Calculated properties

Formula	Space group	Functional	Result
BeZnPb2As4	I-4, No. 82	r2SCAN meta-GGA	V/N 25 Å³/atom
ordered In0.5Ga0.5BN2	R3m, No. 160	DFT (PBEsol)	ΔEf -0.2 eV/atom